wurtzite gallium(III) nitride, pair made of an As-for-N substitution and a F-for-N substitution, charge +1, spin 1/2, about C1 symmetry, nucleus: Ga with 4 N at 1.94 to 1.96 Å, 3.15 Å from the atom with the most spin
functional: r2SCAN on HSE06 geometries
remark: this charge is never the stable one
C<sub>Q</sub>(⁶⁹Ga): 5.38 MHz
net spin within the atom's Voronoi cell: 0.007 electrons

beta-gallium(III) oxide, Ag-for-Ga substitution, charge +1, spin 1/2, on the Ga site with 6 O at a mean 2.00 Å, about C1 symmetry, nucleus: Ga with 6 O at 1.93 to 2.04 Å, 4.97 Å from the atom with the most spin
functional: DD-PBE0 on HSE06 geometries
C<sub>Q</sub>(⁶⁹Ga): 11.2 MHz
net spin within the atom's Voronoi cell: -0.001 electrons